{"compound": "monoclinic ZrO₂", "system": "Sr_Zr–V_O complex, charge +1, spin 1/2, on the O site with 3 Zr at a mean 2.09 Å, about C1 symmetry, nucleus: Zr with 7 O at 2.02 to 2.38 Å, 2.34 Å from the atom with the most spin", "method": "r²SCAN on HSE06 geometries", "remark": "this charge is never the stable one", "quadrupole coupling eQVzz/h of ⁹¹Zr [MHz]": -35.2, "net spin on the atom (in its Voronoi cell) [electrons]": -0.010}